Computed values

PBE run on AuFeV2O7 (C2) finished: maximum site-projected spin moment = 3.921 μ_B